Simulation summary

insertion channel of the gas-phase SiH2 + Nb(CH3)3Cl2 reaction leading to Nb(SiH2CH3)(CH3)2Cl2 by CCSD(T)//ωB97X-D3(BJ) (remark: the same calculation in ωB97M-V missed its lab check on transition metals' reaction enthalpies) => enthalpy change of the reaction at 298 K -240.5 kJ mol⁻¹
amorphous InGaZnO4 of low density (4.75 g/cm³), In atom (bonded to 5 O; 3.22 Å from the defect) at interstitial H (charge +1; as a hydroxyl; nearest metals In at 2.7 Å, In at 2.8 Å, Zn at 2.9 Å, In at 3.2 Å and In at 3.6 Å) by r²SCAN (remark: such values missed their lab check, which had only other elements; a learned potential made the glass; includes a lasting rearrangement of the glass) => ¹¹⁵In quadrupolar coupling constant C_Q 343 MHz, electric field gradient asymmetry parameter 0.15
neutral Au atom interacting with a neutral Hg atom in vacuum, lowest electronic state found, the interaction energy over the bare nuclei's repulsion by scalar-relativistic r2SCAN (remark: not checked against measurements) => φ(r = 1 Å) 0.00417, φ(r = 1.1 Å) 0.00296, φ(r = 1.2 Å) 0.00211, φ(r = 1.3 Å) 0.00149, φ(r = 1.4 Å) 0.00106, φ(r = 1.5 Å) 0.000739
LiAl [Fd-3m, no. 227], randomly distributed substitutional Al on Li sites, 6.2 per 100 lattice sites, or 12% of the Li sites by PBEsol (remark: a cell changed shape, which a film might not allow) => typical Li–Li nearest-neighbor distance 2.78 angstrom, typical distance d(Li–Al) to the closest Al atom 2.74 angstrom, typical Al–Al nearest-neighbor distance 2.75 angstrom
Pca2₁ HfO2 with 6.25% La on cation sites, compensated by vacancies on 1.56% of O sites, (001) film at +2% biaxial strain, one quasi-random Hf30La2O63 cell by LDA (remark: not checked against measurements) => cell length a 5.315 angstrom, unit-cell parameter b 5.103 angstrom, c-axis length 4.978 angstrom
polar orthorhombic HfO2 [Pca2_1, no. 29], oxygen divacancy (v_O–v_O), in its lowest form at each charge by DD-r2SCAN (remark: not checked against measurements) => relaxation volume at charge -2, Fermi level at the top of the valence band 0.0 Å³, relaxation volume in charge state -2 with the Fermi level at the conduction band minimum -3.6 Å³, ∂E^f/∂ε_biax, (001) plane, tensile ε > 0, q = -2, E_F = VBM 54 meV/%, dE_f/dε (uniaxial stress ∥ [100], tensile ε > 0, q = -2, E_F = E_VBM) 92 meV/%
aqueous conversion of [SrCl(OH)(H2O)5] (distorted pentagonal bipyramidal, singlet) to [SrCl(OH)(H2O)4] (octahedral, singlet), balanced by liquid water by PBE0-D3(BJ)/SMD//B3LYP-D4 with no outer waters (remark: not checked against measurements) => standard ΔG at 25 °C 1.1 kJ mol⁻¹
tetragonal perovskite PbTiO3, silicon-on-lead substitution (Si_Pb) by HSE06 (remark: a lower state may be missing; the host's gap is unsure) => E(2+/+) - E_VBM 2.54 eV, E_CBM - E(2+/+) 0.60 eV, E(+/0) - E_VBM 2.84 eV, donor ionization energy (+/0) 0.30 eV
W2N [I4_1/amd, no. 141], randomly distributed substitutional C on N sites, 3.1 per 100 lattice sites, or 9% of the N sites by PBEsol => mass per unit volume 17.8 g/cm3, (V − V_perfect)/V_perfect at equal number of lattice sites (uncertainty ≥ 0.5 pp) 0.2 %
TaAs [I4_1md, no. 109], free-standing (112) slab, 0.45 nm thick,, 4 atomic layers, unlike faces with the top one Ta-terminated, 300 K, current along [1-10] by r²SCAN (remark: not checked against measurements; gapped, so only thermal carriers conduct and the value is very unsure) => G_ball/W 0.0397 G₀/nm, area-normalized ballistic conductance 0.0068 ×10¹⁵ S/m², conductance per unit cross section relative to bulk in the ballistic limit 0.156, conductivity ratio σ/σ_bulk assuming equal, constant relaxation times 0.0563
Sn(iPr)(NMe2)3 adsorbed on hydroxylated α-Al2O3(0001), with 15.3 bridging OH per nm², coverage 0.73 per nm², intact by r2SCAN+rVV10 => shortest H···N hydrogen-bond distance (surface O-H donor) 1.88 angstrom, largest-magnitude change in Sn-N bond length on adsorption (signed) 0.046 angstrom, largest-magnitude change in Sn-C bond length on adsorption (signed) 0.019 angstrom, largest-magnitude change in C-N bond length on adsorption (signed) 0.017 angstrom
the reaction CH3CH2C* → CH3CHC* + H* on Mo(321) by optB88-vdW//rev-vdW-DF2 (remark: not checked against measurements) => reaction energy for separately adsorbed reactants and products -0.47 eV
single Ta atom on freestanding 1T-PtS2 monolayer with two S vacancies at nearest sites on opposite faces, where it lands, in a periodic sheet of 46 atoms by r2SCAN+rVV10 => HOMO energy relative to the vacuum level on the atom's side -5.35 eV, LUMO energy relative to the vacuum level on the atom's side -4.95 eV
cleavage of adsorbed SiH3N(C(CH3)(NCH3))(CH3) into surface-bound N,N'-dimethylacetamidinate and SiH3 on the nickel-terminated (100) face of delta-Ni2Si (axes chosen so that b < a < c), Me-amd: N,N'-dimethylacetamidinate by optB88-vdW//rev-vdW-DF2 (remark: not checked against measurements) => reaction energy for separately adsorbed reactants and products -0.28 eV
H scission step SiH3OC(CH3)(CHC(CH3)(O))* → SiH2OC(CH3)(CHC(CH3)(O))* + H* on the Co/Si termination of CoSi(100) by harmonic transition-state theory on rev-vdW-DF2 (remark: this method missed its lab check on barriers; it probably has a faster way to split) => base-10 logarithm of the per-site reverse rate constant in s⁻¹ at 300 °C and unit coverages 8.4, log10 of the probability of reaction per surface impingement from the gas at 300 °C 0.0
polar Pca2₁ HfO2 with cation-site fractions of 6.25% Lu and 6.25% Ta, stress-free, one quasi-random Hf28Lu2Ta2O64 cell, single domain, axis 1 the long one and 3 along the polarization as counted from fluorite by HSE06 (remark: not checked against measurements) => elastic stiffness constant C11 368 GPa, elastic stiffness constant C22 415 GPa, elastic stiffness constant C33 407 GPa, elastic stiffness constant C23 132 GPa, elastic stiffness constant C13 105 GPa, elastic stiffness constant C12 140 GPa
tetragonal (P42/nmc) phase of Hf0.5Zr0.5O2 doped with Lu on 6.25% of cation sites, with 1.56% of the O sites vacant for charge compensation, clamped to the polar phase's (001) plane at -2% biaxial strain, in its own lowest orientation, one quasi-random Hf15Zr15Lu2O63 cell by r2SCAN+rVV10 => mean net Bader charge of Lu 2.23 e, mean net Bader charge of Hf 2.73 e, mean net Bader charge of Zr 2.70 e, mean net Bader charge of O -1.36 e
Al-doped rutile TiO2 with 2 Al replacing Ti and 1 O vacancy per 16 formula units, lowest arrangement found, (101) film at +1% biaxial strain, space group P1, the ideal rutile cell's axes, single domain at 0 K and fixed strain by LDA (remark: the same calculation in r2SCAN+rVV10 missed its lab check; the rutile cell can't hold a distortion that may lower it; a very soft mode makes the permittivity uncertain normal to the film; functionals disagree over twofold along one direction; for one orientation of the dopants; the cell is polar, so this may be a frozen ferroelectric's response; undoped rutile TiO2 comes out much too soft) => smallest principal static dielectric constant ε_s,min 66.1, second-largest eigenvalue of the total (electronic + ionic) dielectric tensor 157, largest eigenvalue of the static dielectric tensor 1240
gas-phase dissociation LaMeCl2 → LaCl2 + CH3 by CCSD(T)//ωB97X-D3(BJ) (remark: not checked against measurements) => 0 K bond dissociation energy 2.76 eV
bond scission in a free Mo(CO)2(NH3) molecule to form Mo(CO)2 and NH3 by ωB97M-V//ωB97X-D3(BJ) (remark: not checked against measurements; a ground state's spin is unsure) => 0 K bond dissociation energy 1.22 eV
gas-phase dissociative ionization e⁻ + TiCl3(OMe) → TiCl3 + OCH3⁺ (rearranged) + 2 e⁻ by r2SCAN-D4//ωB97X-D3(BJ) (remark: not checked against measurements) => thermochemical threshold E_th(0 K) 11.60 eV
the reaction CHNH2* → CNH2* + H* on Si-terminated tetragonal WSi2(112) by harmonic transition-state theory on rev-vdW-DF2 (remark: this method missed its lab check on barriers; the surface itself rearranges) => log₁₀ of the forward rate constant k_f (s⁻¹) at 200 °C 4.3, log₁₀ of the forward rate constant k_f (s⁻¹) at 300 °C 5.9, log₁₀ of the forward rate constant k_f (s⁻¹) at 400 °C 7.0
Pca2₁ HfO2 with 9.38% Pb on cation sites, compensated by vacancies on 4.69% of O sites, stress-free, one quasi-random Hf29Pb3O61 cell by HSE06 (remark: not checked against measurements) => arithmetic mean of the Voigt and Reuss bulk moduli 155 GPa, G_H 88 GPa
free-standing 2H-MoS2 monolayer with W at the S site by HSE06 => lowest-energy charge state for a mid-gap Fermi level 0.00 e, most positive stable charge state 1 e, lowest stable charge state -1 e
Cl on O's site in a stack of amorphous HfO2 and amorphous SiO2 between TiN(001) electrodes with 1.7 more O per nm², 2.4 Å from the electrode's outer plane at interface 1 (with the amorphous HfO2), at a site bonded to 2 Hf + 1 Ti, 8.6×10¹³ per cm² by LAK (remark: one site in one model; includes a wider rearrangement of the stack; only its sign was checked against measurements) => shift of the metal/oxide barrier for electrons (positive toward higher effective work function) -0.29 eV
β-Si3N4(0001) with surface densities of 6.0 nm⁻² for NH2 and 6.0 nm⁻² for NH, band of the antisymmetric N-H stretch of NH2 bonded to Si (one mode per cell) at the reacting site before the step N-MoF5* + N2H4 → N-MoF4(NHNH2)* + HF (earlier: MoF6 binds at N-H and loses F as HF; one surface proton had also moved), 1.5 nm² cell by PBEsol (remark: such values missed their lab check in r2SCAN+rVV10) => harmonic vibrational wavenumber ν̃ 3504 cm-1
Si0.5Ge0.5(100)-(2×1) with one Cl per dimer atom, etch step (*Ge)(*GeCl)(*Si)SiCl + HCl(g) → (*Ge)(*GeCl)SiCl2 + *SiH (HCl breaking the Si-Si back bond), 1.22 nm² cell by HSE06-D3(BJ)//r2SCAN+rVV10 (remark: r2SCAN+rVV10 missed its lab check on barriers; one random arrangement of the alloy) => energy barrier from the adsorbed state 1.71 eV, E_TS relative to the separated reactants 1.54 eV, reverse activation barrier, E_a,rev 1.56 eV, overall activation energy, taken as the largest climb from any state to a later one 1.71 eV
GaN, boron-on-nitrogen substitution (B_N), charge +4, B relaxed off the site, like an interstitial beside a vacancy, no free-carrier scattering, 1e20 defects/cm³, averaged over directions by HSE06 (partly with r2SCAN force constants) + T-matrix and Boltzmann transport (remark: the same calculation in r2SCAN missed its lab check on dopants that give free carriers; the defect's scattering is probably a little low; from a small supercell, whose images affect the defect strongly; the force constants are rough) => lattice thermal conductivity κ_L at 200 K 76.6 W/(m·K), lattice thermal conductivity κ_L at 400 K 45.5 W/(m·K), lattice thermal conductivity κ_L at 600 K 34.9 W/(m·K)
(101) surface of α-cristobalite SiO2 with a single-silanol density of 4.9 nm⁻², O atom (in CH3Cl2HfO; bonded to C and Hf; accepting an H bond from O) of the adsorbed product of the step O-HfCl3* + MeOH → O-HfCl2(OMe)* + HCl (earlier: HfCl4 binds at O-H and loses Cl as HCl), coverage 0.61 per nm² by HSE06 ΔSCF on r2SCAN+rVV10 geometries (remark: not checked against measurements; the product may have lower forms) => chemical shift ΔE_b of the O 1s binding energy relative to O bound to H and C in gaseous methyl alcohol -1.69 eV
neutral He atom interacting with a neutral Re atom in vacuum, lowest electronic state found, relative to the separate atoms by scalar-relativistic r2SCAN (remark: not checked against measurements; lacks spin-orbit coupling, which matters here) => interatomic potential at 2 Å 0.831 eV, interatomic potential at 2.2 Å 0.534 eV, interatomic potential at 2.4 Å 0.348 eV, interatomic potential at 2.6 Å 0.226 eV, interatomic potential at 2.8 Å 0.147 eV, interatomic potential at 3 Å 0.095 eV
reaction 7/2 [AlH(CH3)2]2(g) + 1/3 [CuI]3(g) → CuAl2(s) + 4 Al(CH3)3(g) + Al(CH3)2I(g) + 7/2 H2(g) by RPBE//rev-vdW-DF2 (remark: this method missed its lab check, putting depositions too far uphill) => ΔE_el for the reaction 0.71 eV, Gibbs free energy change at 200 °C for gaseous reactants and products each at 1 bar -2.66 eV, Gibbs free energy change at 300 °C for gaseous reactants and products each at 1 bar -3.31 eV, Gibbs free energy change at 400 °C for gaseous reactants and products each at 1 bar -3.96 eV
the reaction CH3C(N)NCHO* + O* → CH3C(N)NCO* + OH* on Cu(111) by harmonic transition-state theory on optB88-vdW//rev-vdW-DF2 (remark: the same calculation in rev-vdW-DF2 missed its lab check on barriers) => lg(k_f/s⁻¹) at 200 °C, site-normalised, unit coverages -0.2, lg(k_f/s⁻¹) at 300 °C, site-normalised, unit coverages 2.1, lg(k_f/s⁻¹) at 400 °C, site-normalised, unit coverages 3.8, base-10 logarithm of the per-site reverse rate constant in s⁻¹ at 300 °C and unit coverages -0.4